Simulation summary

| compound | symmetry | case | theory | net magnetic moment [μB/atom] |
|---|---|---|---|---|
| Ni3Co3Fe2 | No. 115 | -2.4% biaxial strain in the (001) plane | r²SCAN+rVV10 | 1.59 |
| MgCo4Ge | No. 187 | at 15 GPa | DFT-LDA | 0.49 |
| ZnMnTe2 | No. 166 | - | GGA-PBE | 1.17 |
| Sr3MnSi2O8 | C2/c | - | PBE+U | 0.36 |